Simulation summary

Task: estimate the r2SCAN+U result for C/O site exchange in MnH₂CPO₆ (space group No. 12) (charge: 0) (remark: ends as another defect, in which an exchanged atom lies far from the site that it was given).
Answer: close anti-site pair energy 4.90 eV

Task: estimate the r²SCAN result for a (10$\bar{1}$3) slab of LaPt$_2$In (space group P6$_3$/mmc, #194) (a half layer of In termination above LaPt$_2$).
Answer: mean tensile surface stress (τ$_{11}$ + τ$_{22}$)/2 1.2 N/m

Task: estimate the HSE06 result for cadmium on the germanium site in beta-NaFeO2-type CdGeN$_2$ (remark: further charges may be stable).
Answer: (0/-) level relative to the valence band maximum 1.03 eV, (0/-) level's depth below the conduction band minimum 1.23 eV, (-/2-) level relative to the valence band maximum 1.56 eV and (-/2-) level's depth below the conduction band minimum 0.70 eV

Task: estimate the r2SCAN+rVV10 with HSE06 band edges result for potassium substituting for barium in Ba$_2$BiInS$_5$ (space group Cmc2$_1$, #36) (4a site (0, 0.13, 0.37), most favorable growth conditions for the defect) (remark: further charges may be stable).
Answer: ΔH$_f$ (E$_F$ = E$_{VBM}$ + E$_g$/2) 0.07 eV

Q: What does r²SCAN give for a (100) slab of LaTi$_2$Al$_{20}$ (space group Fd$\bar{3}$m, #227) (2 Al termination above LaAl$_4$)?
A: The work function φ is 4.01 eV.

Q: What does r2SCAN with HSE06 band edges give for carbon substituting for oxygen in InO (space group I4/mmm, #139) (growth conditions giving the lowest defect formation energy)?
A: The ΔH$_f$ (E$_F$ = E$_{VBM}$ + E$_g$/2) is 3.91 eV.

Task: estimate the DD-RSH-CAM result for magnesium substituting for yttrium in YAl$_7$N$_8$ (space group Cm, #8) (remark: further charges may be stable).
Answer: (0/-) level relative to the valence band maximum 1.28 eV and (0/-) level's depth below the conduction band minimum 3.94 eV

Task: estimate the r2SCAN+rVV10 result for a (012) slab of LaScC (space group Pmmn, #59) (LaSc termination above C).
Answer: E$_{surf}$ 1.04 J/m^2

Q: What does r²SCAN give for NaSc(HPO₄)₂ (010) (space group No. 9) (top layer HO, then 2 O, O, H, a half-occupied layer of P, PO, O and HO, from the bulk band edges)?
A: The EA is 2.20 eV.

Task: estimate the r2SCAN+rVV10 result for a (010) slab of Cs$_4$MnAs$_2$S$_8$ (space group P$\bar{1}$, #2) (Cs termination above S, from the bulk band edges).
Answer: ionisation energy 4.13 eV

Q: What does r2SCAN with HSE06 band edges give for silicon substituting for vanadium in ScVO$_2$(SeO$_3$)$_2$ (space group P2$_1$/c, #14)?
A: The no. of unpaired e⁻ (charge +1) is 0.00, the no. of unpaired e⁻ (charge 0) is 1 and the no. of unpaired e⁻ (charge -1) is 0.00.

Task: estimate the r2SCAN+U+rVV10 result for the (010) surface of (NH4)2VOF4 (space group Pna21) (ending in H over H (out of NH2), NH (out of NH2) and F).
Answer: mean tensile surface stress (τ$_{11}$ + τ$_{22}$)/2 0.5 N/m